crystal  symmetry  system  functional  remark  result
Al2GeO4F2  Pnma  F vacancy  DD-RSH-CAM  further charges may be stable  trap level E_t − E_v (+/0) 7.35 eV; donor ionization energy (+/0) 1.78 eV; acceptor ionization energy (0/-) 7.59 eV; trap depth E_c − E_t (0/-) 1.54 eV
pyrochlore-type scandium disilicate  -  Sc_Si  r2SCAN with HSE06 band edges  further charges may be stable  acceptor ionization energy (0/-) 1.21 eV; trap depth E_c − E_t (0/-) 4.47 eV